[DFT-LDA] NbRuPt2 [P4/mmm]: density of states within about 0.4 eV of the Fermi energy = 0.564 states/eV per atom
[MS-B86bl] Pd16AgAu [#12]: density of states within about 0.4 eV of the Fermi energy = 1.594 states/eV per atom
[rMS-RPBEl] CrGa4 [R-3m]: density of states within about 0.4 eV of the Fermi energy = 0.239 states/eV per atom
[r²SCAN+SOC] CaZn3Ga [I4mm]: density of states within about 0.4 eV of the Fermi energy = 0.377 states/eV per atom
[WC] Sc3S4 [#65], phosphorus dopant on a sulfur site (P_S) (4-fold site), doped with 6.25% phosphorus: density of states within about 0.4 eV of the Fermi energy = 0.223 states/eV per atom
[optB88-vdW] W3GaAl3Ge2 [#5], indium dopant on an aluminum site (In_Al) (next to 3 Ga, 2 Ge and 5 W), 1/9 substitution: density of states within about 0.4 eV of the Fermi energy = 0.354 states/eV per atom
[GGA-PBEsol] alpha-MoB2 [#191], copper dopant on a molybdenum site (Cu_Mo), doped with 12.5% copper: density of states within about 0.4 eV of the Fermi energy = 0.436 states/eV per atom
[GGA-PBEsol] CaRh2Si2 [I4/mmm], Al substituting for Si, 1 in 10: density of states within about 0.4 eV of the Fermi energy = 0.354 states/eV per atom
[DFT-LDA] MoIr2Co [#139]: density of states within about 0.4 eV of the Fermi energy = 1.043 states/eV per atom, DOS spin polarization near EF = -10.06 %, maximum local spin moment = 0.786 μB
[GGA-PBEsol] LaRhSn2 [#166], palladium dopant on a rhodium site (Pd_Rh), 1/8 substitution: density of states within about 0.4 eV of the Fermi energy = 0.499 states/eV per atom
[HSE] InAuNiSn [#156], neutral tin interstitial (Sn_i), calculated in a cell of 36 atoms: density of states within about 0.4 eV of the Fermi energy = 0.347 states/eV per atom
[GGA-PBEsol] Ba2Mg3Si4 [P-1]: density of states within about 0.4 eV of the Fermi energy = 0.298 states/eV per atom
[r²SCAN] Ni3GeSe4 [#121], neutral selenium on the germanium site (Se_Ge), calculated in a cell of 32 atoms: density of states within about 0.4 eV of the Fermi energy = 0.750 states/eV per atom
[r²SCAN+SOC] Pt5Ag6 [#8]: density of states within about 0.4 eV of the Fermi energy = 0.514 states/eV per atom
[GGA-PBEsol] TiMnCo4 [#216], neutral titanium vacancy (V_Ti), calculated in a cell of 24 atoms: density of states within about 0.4 eV of the Fermi energy = 1.185 states/eV per atom, DOS spin polarization near EF = -35.40 %, total spin moment ms of the cell = 34.09 μB, maximum local spin moment = 3.413 μB
[HSE] Zr10AlSnSb4 [#5]: density of states within about 0.4 eV of the Fermi energy = 0.539 states/eV per atom
[r²SCAN+SOC] La2Pt3NiSi4 [#21], germanium dopant on a silicon site (Ge_Si) (site 2 of 3), 1/12 substitution: density of states within about 0.4 eV of the Fermi energy = 0.507 states/eV per atom
[HSE12s] La3N2S [#164], neutral interstitial carbon (C_i), calculated in a cell of 24 atoms: density of states within about 0.4 eV of the Fermi energy = 0.182 states/eV per atom
[SG4] HfCuAl2 [#123], neutral copper on the hafnium site (Cu_Hf), calculated in a cell of 32 atoms: density of states within about 0.4 eV of the Fermi energy = 0.386 states/eV per atom
[rev-vdW-DF2] D022 TaPd3 [I4/mmm], Sc substituting for Ta, 20% Sc: density of states within about 0.4 eV of the Fermi energy = 0.423 states/eV per atom
[HSEsol] AlB2-type ScB2: density of states within about 0.4 eV of the Fermi energy = 0.228 states/eV per atom
[r²SCAN] MnCo3Al4 [#123], neutral manganese on the cobalt site (Mn_Co) (site 1 of 2), calculated in a cell of 32 atoms (remark: doubtful): density of states within about 0.4 eV of the Fermi energy = 0.369 states/eV per atom, DOS spin polarization near EF = -21.58 %, total spin moment ms of the cell = 10.43 μB, maximum local spin moment = 3.196 μB
[HSE] Ti3CN2 [#129], neutral titanium vacancy (V_Ti) (next to 6 N), calculated in a cell of 48 atoms: density of states within about 0.4 eV of the Fermi energy = 0.227 states/eV per atom
[mBEEF] ordered Sn0.25Ge0.75 [#5], neutral germanium vacancy (V_Ge) (site 3 of 5), calculated in a cell of 36 atoms: density of states within about 0.4 eV of the Fermi energy = 0.193 states/eV per atom
[GGA-PBEsol] In3AsSb2 [#12], tellurium dopant on an antimony site (Te_Sb) (next to 5 In and 1 Sb), 1/8 substitution: density of states within about 0.4 eV of the Fermi energy = 0.368 states/eV per atom
[HSE] ε-Fe2N-type W2C, antimony dopant on a tungsten site (Sb_W), 1/18 substitution: density of states within about 0.4 eV of the Fermi energy = 0.401 states/eV per atom
[r²SCAN] permingeatite (Cu3SbSe4), niobium dopant on an antimony site (Nb_Sb), 1/4 substitution: density of states within about 0.4 eV of the Fermi energy = 0.324 states/eV per atom
[HSE] tetragonal FeSi2, iridium dopant on a silicon site (Ir_Si), 1/16 substitution: density of states within about 0.4 eV of the Fermi energy = 0.169 states/eV per atom
[r²SCAN] TaRhCoZn [F-43m], neutral Ta-on-Co antisite, 32-atom cell (remark: doubtful): density of states within about 0.4 eV of the Fermi energy = 0.405 states/eV per atom, DOS spin polarization near EF = 18.08 %, total spin moment ms of the cell = 9.426 μB, maximum local spin moment = 1.452 μB
[GGA-PBEsol] In4Se3S2 [#12], germanium dopant on an indium site (Ge_In) (next to 3 S and 3 Se), 1/12 substitution: density of states within about 0.4 eV of the Fermi energy = 0.236 states/eV per atom
[r²SCAN] Ca2Pd3Si [#166], neutral calcium vacancy (V_Ca), calculated in a cell of 24 atoms: density of states within about 0.4 eV of the Fermi energy = 0.306 states/eV per atom
[revTPSS] PdCuAsO [#129], neutral palladium vacancy (V_Pd), calculated in a cell of 32 atoms: density of states within about 0.4 eV of the Fermi energy = 0.422 states/eV per atom